compound  symmetry  system  functional  average outward displacement of the defect's nearest neighbors [Å]  largest displacement of a host atom [Å]
tetragonal aluminum thiophosphate  I-4, #82  neutral aluminum on the phosphorus site, periodic cell with 30 atoms  DFT (r2SCAN)  0.134  0.399
tetragonal FeCoNi  I4mm, #107  neutral cobalt on the iron site, periodic cell with 27 atoms  DFT-PBEsol  -0.012  0.027
TaSiC2  P63mc  neutral Si-on-Ta antisite, 32-atom cell  DFT-PBEsol  -0.158  0.184
B2 BeCo  -  neutral beryllium on the cobalt site, periodic cell with 32 atoms  DFT-PBE  0.032  0.049
In2Al3As4Sb  Cm  neutral Al vacancy (site 1 of 3), 30-atom cell  DFT-PBE  -0.112  0.589
cubic AgSn2  Fm-3m, #225  neutral silver vacancy, periodic cell with 24 atoms  DFT-PBE  -0.161  0.161
monoclinic ordered W0.75Mo0.25Si2  P2/m, #10  neutral tungsten vacancy (site 1 of 2), periodic cell with 24 atoms  DFT (r2SCAN)  -0.053  0.074
Ba2SrTi3O9  Pm  neutral O vacancy (site 5 of 5), 30-atom cell  DFT-PBEsol  0.070  0.129